Task: estimate the HSE result for a (100) film of Ta3V2C5 (about 9 Å thick ({211} on the underlying cubic axes), with W for the outermost Ta).
Answer: theoretical band gap 0.0 eV

Task: estimate the GGA-PBEsol result for neutral Fe on the P site (9-fold site) in hexagonal Fe$_{6}$P$_{4}$Zr (P$\bar{6}$m2, #187) (33-atom cell).
Answer: DOS near E$_{F}$ (about ±0.4 eV) 0.737 states/eV per atom

Task: estimate the MACE-MPA-0 (machine-learned potential) result for monoclinic CGe$_{2}$Si$_{2}$ (Cm, #8).
Answer: θ$_{D}$ from the mean sound velocity 408.4 K

Task: estimate the HSE result for a Ge-on-C substitution (Ge_C) in YMnC2 (P63/mmc, no. 194) (1 in 16).
Answer: DOS near E$_{F}$ (about ±0.4 eV) 0.197 states/eV per atom, spin polarization near the Fermi level -24.98 %, total magnetization of the cell 27.32 μ_B and max. atomic spin moment m$_{s}$ 3.736 μ_B